Formula, Space group, System, experiment, Functional, Computed band gap [eV]
monoclinic Cd₃SeTe₂, "Cc, monoclinic", -, -, DFT (PBEsol), 0.52
orthorhombic Ca₂O₄Zr, "Pbam, orthorhombic", -, -, HISS, 6.35
(110) tetragonal Cu₂GaTi₃ surface, "P4/mmm, tetragonal", 3.9 Å thick film, -, HSE06 hybrid DFT, 0.00
(010) monoclinic Bi₂FeHfO₆ surface, "P2₁/c, monoclinic", 12.0 Å thick film, -, HSE06 hybrid DFT, 2.64
B-O₅Ta₂, -, -, O5Ta2 (phase not stated): band gap = 4.0 eV (approximate), HSEsol, 4.54
(112̄0) trigonal BiCdCl₆K surface, "P312, trigonal", 3.5 Å thick film, -, HSE12s, 3.91
(112̄0) trigonal AuY₃Zn₂ surface, "P3̄m1, trigonal", 10.0 Å thick film, -, DFT (PBEsol), 0.00
cubic InNiRuZr, "F4̄3m, cubic", -, -, HSE12s, 0.00